Calculations on the Sc2PdGa3 (10-10) surface (P6_3/mmc, no. 194) (9.1 Å slab) with PET-OMat-S (machine-learned potential) yield a surface energy γ of 1.0 J/m².

Calculations on the (10-10) surface of CmCl3 (P63/m) (6.4 Å film) with hybrid DFT (HSE06) (remark: doubtful: it includes the strain energy of another functional's geometry) yield a surface energy γ of 0.1 J/m².

With r2SCAN+SOC, we obtain for the SrPtIn (10-10) surface (P-62m, no. 189) (13.1 Å slab) (remark: doubtful: it includes the strain energy of another functional's geometry) a surface energy γ of 0.8 J/m².

With HSE12s, we obtain for the CsCu2Cl2I (100) surface (P2_1/m, no. 11) (7.1 Å slab) (remark: doubtful: it includes the strain energy of another functional's geometry) a surface energy γ of 0.1 J/m².